First-principles data

r2SCAN run on MgPd5Zn2 [I4/mmm] finished: temperature coefficient of resistivity at 300 K = 0.35 % per K, 77 K resistivity = 1.3 micro-ohm cm, 300 K resistivity of a 8 nm line along the most conductive of the three axes = 31 micro-ohm cm, 300 K current-weighted mean free path of conduction electrons = 34 nm, Drude relaxation time at 300 K = 40 fs, electronic thermal conductivity κ_e at 300 K estimated using the Wiedemann-Franz law = 99 W/(m K)
r2SCAN run on LiHoGe [P-62m] finished: Li RMS displacement per axis at 0 K = 0.084 Å, Ho RMS displacement per axis at 0 K = 0.034 Å, Ge RMS displacement per axis at 0 K = 0.041 Å
r2SCAN+rVV10 and r2SCAN run on zinc-blende CdTe [F-43m] finished: largest longitudinal piezoelectric stress constant = 0.10 C m⁻², max. longitudinal piezo coefficient d = 2.6 pC/N, maximum piezoelectric strain constant in shear = 4.5 pC/N, magnitude of d_h = 0.0 pC/N, longitudinal piezoelectric g constant maximised over direction = 27.9 mV m/N, maximum k_t² = 0.2 %
r2SCAN run on ThIrSi3 [I4mm] finished: electron-phonon coupling parameter λ_ep = 0.53, relative contribution of the three lowest phonon branches to λ = 27 %, superconducting transition temperature = 1.6 K, anisotropic superconducting transition temperature = 1.7 K, McMillan T_c = 1.9 K, critical temperature T_c estimated with the Allen–Dynes equation = 2.0 K; vs experiment: superconducting temperature = 1.75 K (tI10)